First-principles data

When RuSbAs (Pmn2<sub>1</sub>, #31) is calculated with r2SCAN+rVV10, the enthalpy of formation is -0.35 eV/atom. We ran Boltzmann equation in PET-MAD, on a structure that the potential relaxed and DFT didn't, with Pb's mass set to 72.6 on PbMg2O4 (P4122) (temperature: 300, mass of: Pb, mass: 72.6) and found that its proportion of lattice thermal conductivity due to intermode tunnelling at 300 K (Boltzmann transport, ML interatomic potential, modified mass for one element) is 4.03 %, its Γ<sub>4ph</sub>/Γ<sub>total</sub> of heat-carrying modes (300 K, MLIP-based BTE, modified mass for one element) is 2.4 %, its mean free path above which phonons carry half of the heat at 300 K (Boltzmann transport equation, machine-learned potential, altered mass for one element) is 108.2 nm, its κ<sub>L</sub> along a at 300 K (MLIP + BTE, one element's mass changed) is 13.45 W m⁻¹ K⁻¹, its b-axis lattice thermal conductivity κ<sub>lat</sub> at 300 K with mass substitution on one element (machine-learned interatomic potential, phonon BTE) is 13.45 W m⁻¹ K⁻¹ and its lattice thermal conductivity along the c axis at 300 K (BTE, machine-learning potential) with the atomic mass of one element changed is 14.38 W m⁻¹ K⁻¹. When lithium iron aluminum oxide (LiFeAl<sub>4</sub>O<sub>8</sub>) (F-43m, #216) is calculated with r2SCAN+U, the magnetic moment is 0.00 Bohr magnetons per atom. When scandium(III) sulfide (Fddd, #70) is calculated with HSE06, the computed bandgap energy is 2.00 eV. Experiment gives it a band gap of 2.8 eV.